{"formula": "(101)-oriented orthorhombic TiGd₂O₅ surface", "case": "outermost layer O, subsurface Ti, from the bulk band edges", "xc": "HSE", "EA [eV]": 1.98}
{"formula": "(111̄)-oriented monoclinic W₂GdKO₈ surface", "case": "outermost layer O, subsurface K, from the bulk band edges", "xc": "r²SCAN", "EA [eV]": 3.76}
{"formula": "(101̄1)-oriented PdSr₄O₆ surface", "sg": "#167", "case": "outermost layer Sr, subsurface O, from the bulk band edges", "xc": "r²SCAN", "EA [eV]": 2.24}
{"formula": "(1̄12)-oriented Nb₃Y₁₁O₂₄ surface", "sg": "#1", "case": "outermost layer O, subsurface 3 O, from the bulk band edges", "xc": "r²SCAN", "EA [eV]": 2.73}
{"formula": "low-temperature monoclinic BaBiO3", "sg": "P21/c", "case": "(111) surface, ending in 2 O over 2 O and O, from the bulk band edges", "xc": "HSE", "EA [eV]": 4.33}
{"formula": "(001)-oriented Ge₄Te₃Se surface", "sg": "#13", "case": "outermost layer 2 Ge, subsurface Te₃Se, from the bulk band edges", "xc": "r²SCAN+rVV10", "EA [eV]": 3.96}
{"formula": "(100)-oriented BeCsAsO₄ surface", "sg": "#33", "case": "outermost layer a half layer of Cs₂O₂, subsurface BeAs, 2 O, O, O, 2 O, BeAs and Cs₂O₂, from the bulk band edges", "xc": "r²SCAN", "EA [eV]": 0.84}
{"formula": "Ba2SnTe2S2", "sg": "P21/m", "case": "(001) surface, ending in Ba over Te, from the bulk band edges", "xc": "HSE", "EA [eV]": 2.44}
{"formula": "(110)-oriented GaMg₂AgSe₄ surface", "sg": "#121", "case": "outermost layer Se, subsurface 2 Mg, from the bulk band edges", "xc": "r²SCAN+rVV10", "EA [eV]": 4.10}
{"formula": "(001)-oriented NaRbO surface", "sg": "#129", "case": "outermost layer Rb, subsurface O, from the bulk band edges", "xc": "HSE", "remark": "The ionisation energy lies outside the usual range, so it may be wrong", "EA [eV]": -1.57}
{"formula": "TcSbO2F8", "sg": "P21/c", "case": "(10-1) surface, ending in O (out of OF2) over O, F (out of OF2), Tc (out of TcF), 2 F, F, 2 F, F (out of TcF), OF (out of OF2), Sb, O, Sb, 2 F (out of OF2) and TcF, from the bulk band edges", "xc": "HSE", "EA [eV]": 5.29}
{"formula": "CdZnSe2", "sg": "I-42d", "case": "(102) surface, ending in Se over Cd2Zn2Se2, from the bulk band edges", "xc": "HSE", "EA [eV]": 4.37}
{"formula": "Ca3InN3", "sg": "Cmcm", "case": "(010) surface, ending in In over Ca2N3, from the bulk band edges", "xc": "HSE", "EA [eV]": 2.97}
{"formula": "(111̄)-oriented C₁₆H₁₄CaN₂O₄ surface", "sg": "#15", "case": "outermost layer O (out of COH₂), subsurface H, a half layer of H, CH₂ (out of COH₂) and C₃OH, from the bulk band edges", "xc": "r²SCAN+rVV10", "EA [eV]": 2.97}
{"formula": "BaCu2O2", "sg": "I41/amd", "case": "(001) surface, ending in half a plane of Ba over O, from the bulk band edges", "xc": "HSE", "EA [eV]": 1.32}
{"formula": "(010)-oriented CdMgTe₂ surface", "sg": "#8", "case": "outermost layer CdMgTe2, subsurface CdMgTe2, from the bulk band edges", "xc": "r²SCAN+rVV10", "EA [eV]": 3.79}